* W2MoGeC4 (space group P3m1): HSE12s+SOC calculated band gap 0.00 eV